Calculated properties

We ran RPBE on the (001) surface of Pt2SnSb in Pmmn and found that its DFT-RPBE CH3 adsorption energy is 0.97 eV.

We ran RPBE on the (0001) surface of GdPt2In in P63/mmc and found that its DFT-RPBE CH3 adsorption energy is 0.59 eV, its RPBE ΔE_ads(*C) is 3.23 eV and its RPBE adsorption energy of C relative to that of CH3 is 2.64 eV.

When the (001) surface of TbCo2Si2 in I4/mmm is calculated with RPBE, the DFT-RPBE CH3 adsorption energy is 0.19 eV, the RPBE ΔE_ads(*C) is 2.34 eV and the RPBE adsorption energy of C relative to that of CH3 is 2.15 eV.

We ran RPBE on a Gd2Pt6Cu2B(0 1 0) slab in Amm2, no. 38 and found that its DFT-RPBE CH3 adsorption energy is 0.14 eV.

We ran RPBE on a Pd5InP(1 1 2) slab in P4/mmm, no. 123 and found that its DFT-RPBE CH3 adsorption energy is 1.08 eV.